Formula, Space group, Case, Functional, Remark, Result
ZnInScSe3, Cmcm, "neutral In vacancy (VIn), 36-atom supercell", HSE06, -, calculated maximum gap around the Fermi energy 1.816 eV; calculated gap between the highest occupied and lowest unoccupied levels 0.000 eV
As2PS6, P-31m, -, PET-MAD-S 1.6 (machine-learned potential), doubtful: it includes the strain energy of another functional's geometry, ΔH_mix relative to AsS2 (P-3m1) and PS2 (P-3m1) -32.11 meV/atom
Cs2LiAgBr3Cl, P4mm, -, M11, -, median optical excitation energy 15.32 eV
ZnPdPt2Mg4, C2/m, -, PBEsol, -, density of electronic states g(E) within roughly 0.4 eV on either side of the Fermi level 0.334 states/eV per atom
VTaB3(001) slab, Cmcm, 9.1 Å thick layer, PBEsol, -, surface energy σ 3.53 J/m²
Mn2Ge, P63/mmc, "Sb substituting for Ge (SbGe), on 1 of 12 sublattice sites", BEEF-vdW, doubtful: it includes the strain energy of another functional's geometry, substitutional energy 0.89 eV
AgPtO2(001) slab, P2/m, 19.5 Å thick layer, r2SCAN, -, work function φ 5.67 eV
Fe3Si, Fm-3m, "Cu substituting for Si, 1 in 8", r2SCAN, -, density of electronic states g(E) within roughly 0.4 eV on either side of the Fermi level 0.783 states/eV per atom; spin polarization near the Fermi level -47.08 %; total spin magnetic moment of the cell 54.1 Bohr magnetons; largest local spin magnetic moment μ_spin 2.636 Bohr magnetons